Calculated properties

## monoclinic RuSe2 in #12
r²SCAN+rVV10 results
average volume of ruthenium atoms by Bader partitioning: 14.3 Å3
average volume of selenium atoms by Bader partitioning: 22.8 Å3

## Hg9(AsO4)4 in R3c
r2SCAN meta-GGA results
average volume of mercury atoms by Bader partitioning: 20.2 Å3
average volume of arsenic atoms by Bader partitioning: 8.0 Å3
average volume of oxygen atoms by Bader partitioning: 14.3 Å3

## hexagonal BaLaNi4Si2 in #187
r2SCAN meta-GGA results
average volume of barium atoms by Bader partitioning: 27.7 Å3
average volume of lanthanum atoms by Bader partitioning: 22.6 Å3
average volume of nickel atoms by Bader partitioning: 15.6 Å3
average volume of silicon atoms by Bader partitioning: 18.1 Å3

## monoclinic Sr3Ge4Si2 in #12
r2SCAN meta-GGA results
average volume of strontium atoms by Bader partitioning: 20.1 Å3
average volume of germanium atoms by Bader partitioning: 28.6 Å3
average volume of silicon atoms by Bader partitioning: 25.6 Å3